Simulation summary

- H-covered 4H-SiC(000-1) with bilayer steps, reaction H* + H* → H2(g) (recombinative desorption) at two neighbouring atoms of a step's edge (Si-H and Si-H), 2.62 nm² cell: r2SCAN+rVV10 (remark: a structure isn't fully relaxed; its electronic state is in doubt) zero-point correction to the reaction energy (to the separated products) -0.21 eV
- bare Mo(110), reaction MoCl5 → MoCl4* + Cl* at a full inhibitor layer of pinacolborane (bound by HBpin → BC6H12O2* + ½ H2; 2.6 per nm²), 1.54 nm² cell: r2SCAN+rVV10 (remark: not checked against measurements; an unconfirmed saddle; the adsorbed precursor is ionized, so this holds only at about one per cell) activation barrier (from the adsorbed state) 1.56 eV
- HCOOH on H-terminated Si0.5Ge0.5(100)-(2×1), with one H per dimer atom, coverage 0.82 per nm², reacted: CH3O2 (with H from the surface, on Si): HSE06-D3//r2SCAN+rVV10 (remark: not checked against measurements; one random arrangement of the alloy; other products may be lower) reactive adsorption energy from the gas (negative if exothermic) -1.10 eV
- niobium disilicide (space group No. 180), interstitial C: LAK + defect scattering theory (remark: not checked against measurements) residual resistivity in the dilute limit (averaged over directions) 47.2 μΩ cm per at.%
- the reaction CHCHCHCCCHO* → CCHCHCCCHO* + H* on Ir(211): r2SCAN+rVV10//rev-vdW-DF2 (remark: the same calculation in rev-vdW-DF2 missed its lab check) activation barrier from the adsorbed reactant 0.53 eV
- amorphous In-Ga-Zn oxide (In:Ga:Zn = 5:1:3), In atom (bonded to 6 O; to 5 O without the defect; 3.71 Å from the defect) at interstitial H (charge -1; as a hydroxyl; nearest metals In at 2.5 Å, In at 2.6 Å, In at 2.6 Å, In at 2.7 Å and Zn at 3.4 Å): HSE06 on r2SCAN geometries (remark: such values missed their lab check, which had only other elements; a learned potential made the glass; it may ionize in a larger cell; metals trap two of the electrons, and in HSE06 such forms are almost never as stable as charge +1; includes a lasting rearrangement of the glass) quadrupole coupling C_Q of ¹¹⁵In -214 MHz
- low-density amorphous InGaZnO4 (4.75 g/cm³), Ga atom (bonded to 4 O; 3.48 Å from the defect) at an O vacancy (charge +2; the missing O was bonded to 2 In and 1 Ga; nearest metals Ga at 1.7 Å, In at 2.5 Å, In at 2.7 Å, Zn at 3.1 Å and In at 3.4 Å): r2SCAN (remark: such values missed their lab check; a learned potential made the glass) quadrupole coupling C_Q of ⁷¹Ga 19.6 MHz, field-gradient asymmetry η 0.73
- dried amorphous SiO2 substrate with exposed, strained silicon sites and 1.4 × 10¹⁴ free OH groups per cm², surface Si atom (bonded to 3 O, and to N of the adsorbate; 1.0 Å below the adsorbate-free surface's top heavy atom) beside reacted trisilylamine (split into H6NSi2 (on Si) and SiH3 (on O)), adsorption density 0.69 nm⁻²: HSE06 ΔSCF on r2SCAN+rVV10 geometries (remark: its lab check passed, but had no case like this; one small patch, and a learned potential made the glass; the surface is metastable, as it has a lower form; other products may be lower) core-level Si 2p3/2 binding energy (from the vacuum level of the adsorbate-free surface, calibrated to one measured line) 108.79 eV, core-level Si 2p3/2 binding-energy shift (relative to the substrate's own line) -0.06 eV
- SiCl4 adsorbed on a free monolayer of WSe2, coverage 0.66 per nm², intact: r2SCAN+rVV10 shortest nonbonded distance from adsorbate Cl to surface Se 3.82 Å, largest change in Si-Cl bond length on adsorption 0.002 Å
- interstitial Cl in amorphous In-Ga-Zn oxide (In:Ga:Zn = 2:3:1), mean over sites, Fermi level at the conduction band minimum, against ½Cl2: HISS (remark: a learned potential made the glass; not checked against measurements) formation energy (charge -1) -1.09 eV
- CaCdGe (space group P-62m), r2SCAN structure: r2SCAN + Boltzmann transport with a constant relaxation time (remark: this method missed its lab check on Hall coefficients for a constant mean free path; its Fermi surface is small, so slight doping could change this greatly; a component's sign depends on the scattering that is assumed) ordinary weak-field Hall coefficient at 295 K (negative if electron-like) (field along a) -36.2 ×10⁻¹⁰ m³/C, ordinary weak-field Hall coefficient at 295 K (negative if electron-like) (field along c) -104 ×10⁻¹⁰ m³/C, ordinary weak-field Hall coefficient at 295 K (negative if electron-like) (averaged over directions) -58.7 ×10⁻¹⁰ m³/C
- gas-phase DEA reaction GeH3(CF3) + e⁻ → GeH2(CF3) + H⁻: CCSD(T)//ωB97X-D3(BJ) (remark: not checked against measurements) thermochemical threshold energy at 0 K 2.93 eV
- a shorted capacitor of wurtzite Al0.67Sc0.33N (0001) between Nb(110) electrodes, 8 cation planes thick, ordered alloy with zigzag chains of the rarer cation, bcc Nb strained to fit the film, abrupt single-domain model: TASK on r2SCAN+rVV10 geometries (remark: the same calculation in HSE06 missed its lab check; the electrode is strained by up to 5.1%) electron barrier (interface that the polarization points away from) 1.04 eV, electron barrier (interface that the polarization points toward) 1.17 eV, hole barrier (interface that the polarization points away from) 2.91 eV, hole barrier (interface that the polarization points toward) 2.77 eV
- substitutional nitrogen impurity (N_O) in amorphous In-Ga-Zn-O of composition In:Ga:Zn = 1:4:1, O site originally coordinated by Ga (1.82 Å), Zn (1.96 Å) and In (2.08 Å): HSE06 (remark: a learned potential made the glass; not checked against measurements, and a related check on crystals missed; one site in one model) transition level above valence band (+1/-1) 1.76 eV
- O interstitial in amorphous In-Zn-O (In:Zn = 1:1), at a site where it rests at charge 0 as a peroxide ion, with O bonded to Zn at 2.04 Å, In at 2.21 Å, Zn at 2.27 Å, and O bonded to Zn at 2.07 Å, In at 2.17 Å, Zn at 2.28 Å: HSE06 (relaxed in HSE06) (remark: a learned potential made the glass; not checked against measurements, and a related check on crystals missed; the RPA puts such levels lower in energy; one site in one model) transition level below conduction band (0/-2) 0.50 eV
- tin substituted for nickel at the (110) twin boundary in MnP-structured NiSi, solute coverage of one atom per 0.68 nm²: RPBE (remark: not checked against measurements) segregation energy from a substitutional site in bulk NiSi (negative if bound) (most stable site) -0.75 eV
- TiN(111), with a full layer of O in the places of the next N, and H on one O in three versus methylated amorphous SiO2 (a model of SiOCH), with 2.8 Si-CH3 and 1.4 OH per nm², initial uptake of tricarbonyl(trimethylenemethane)ruthenium after the inhibitor bis(dimethylamino)dimethylsilane (100 Pa; a layer with a one-molecule gap in each cell wherever it stays, which leaves SiOCH with none), precursor at 10 Pa: transition-state theory on r2SCAN+rVV10 (no better than guessing on published processes) (remark: this method missed its lab check on sticking probabilities; first steps on ideal surfaces, not a film's selectivity; one patch of a glass that a learned potential made; the limits are for a further step that takes 1 s or no time; the slab may have a lower form; this approach missed its lab check on selectivity; uptake on SiOCH may be too low; uptake on oxidised TiN is rough) lower limit of log10 of the uptake rate on oxidised TiN over that on SiOCH (250 °C) -3.4, lower limit of log10 of the uptake rate on oxidised TiN over that on SiOCH (350 °C) -4.3, upper limit of log10 of the uptake rate on oxidised TiN over that on SiOCH (250 °C) -2, upper limit of log10 of the uptake rate on oxidised TiN over that on SiOCH (350 °C) 0.5
- zinc(II) oxide, Mg substituting for Zn, neutral charge state, defect density 1×10²⁰ cm⁻³: HSE06 (partly with r2SCAN force constants) + T-matrix and Boltzmann transport (remark: the same calculation in r2SCAN missed its lab check) mean phonon-defect scattering rate from the force-constant change alone (1.5 THz) 0.042 ns⁻¹, mean phonon-defect scattering rate from the force-constant change alone (2 THz) 0.14 ns⁻¹, mean phonon-defect scattering rate from the force-constant change alone (3 THz) 2.2 ns⁻¹, mean phonon-defect scattering rate from the force-constant change alone (4 THz) 5.5 ns⁻¹
- conversion of adsorbed CCCHCHCHCHCHO and adsorbed oxygen into adsorbed CCCHCHCHCHCO and adsorbed OH on Cu(111): harmonic transition-state theory on r2SCAN+rVV10//rev-vdW-DF2 (remark: the same calculation in rev-vdW-DF2 missed its lab check on barriers) log10 of the forward rate constant in s⁻¹ (200 °C, per site at unit coverages) 0.0, log10 of the forward rate constant in s⁻¹ (300 °C, per site at unit coverages) 2.4, log10 of the forward rate constant in s⁻¹ (400 °C, per site at unit coverages) 4.0, log10 of the backward rate constant in s⁻¹ (300 °C, per site at unit coverages) 4.0
- Langmuir–Hinshelwood reaction between MoNF2* and H* giving MoNF* and HF* on Mo/N-terminated beta-Mo2N(001): harmonic transition-state theory on rev-vdW-DF2 (remark: this method missed its lab check on barriers) log10 of the forward rate constant in s⁻¹ (200 °C, per site at unit coverages) -4.7, log10 of the forward rate constant in s⁻¹ (300 °C, per site at unit coverages) -1.4, log10 of the forward rate constant in s⁻¹ (400 °C, per site at unit coverages) 0.9, log10 of the backward rate constant in s⁻¹ (300 °C, per site at unit coverages) 10.3
- the gas-phase reaction Y(iPr-amd)3 + H2O → Y(OH)(iPr-amd)2 + HiPr-amd, iPr-amd: N,N'-diisopropylacetamidinato: ωB97M-V//PBE0-D3(BJ) (remark: not checked against measurements; the saddle lies below the separated products; the reactants first form a complex; the barrier from the reactants' complex may be much higher) activation enthalpy at 298 K (one step, from separated reactants) -48.6 kJ/mol, Gibbs energy of activation at 298 K and 1 bar (one step, from separated reactants) 3 kJ/mol, Gibbs energy of activation at 500 K and 1 bar (one step, from separated reactants) 37 kJ/mol, Gibbs energy of activation at 700 K and 1 bar (one step, from separated reactants) 71 kJ/mol
- amorphous SiCN:H dielectric whose H atomic fraction is 39% (represented by Si36N22C28H54), reaction Si-H + H2O → Si-OH + H2 of one molecule with one Si-H bond, at one 1.49 Å bond picked for a low transition state, with the attacked Si bonded to 1 H, 2 N and 1 C, and the leaving H to 1 Si, at the transition state: r2SCAN+rVV10 (remark: the glass is a bond-switching model; other bonds change too) distance from the attacked Si to the leaving H 2.54 Å, distance from the attacked Si to the molecule's O 2.69 Å, distance from the molecule's O to the transferred H 2.13 Å, distance from the leaving H to the transferred H 0.76 Å
- freestanding (110)-oriented HfO2 thin film 8 cation layers thick, cut from the ferroelectric orthorhombic Pca2_1 phase, polar axis [001], HF-covered surfaces (3 HF/36 Å² each): one-shot HSE06 on r2SCAN+rVV10 orbitals and geometries (remark: not checked against measurements) surface energy (mean of both faces, relative to the crystal and free HF at 0 K) -0.96 J/m², energy relative to the bulk monoclinic (P21/c) phase and free HF at 0 K -200.5 meV per cation, energy of the crystal that it was cut from relative to the bulk monoclinic (P21/c) phase 71.9 meV per cation, energy change from the bare film (per HF taken up, negative if favorable) -1.996 eV
- AlClI3 on the Al-terminated (110) surface of Al3Ti: rev-vdW-DF2 (remark: a bond is so stretched that an adsorbate may be little more than its pieces) shortest bond from adsorbate Al to surface Ti 2.69 Å, shortest bond from adsorbate Al to surface Al 2.93 Å, shortest bond from adsorbate I to surface Al 2.85 Å, Al-Cl bond length within the adsorbate 2.18 Å, Al-I bond length within the adsorbate 2.64 Å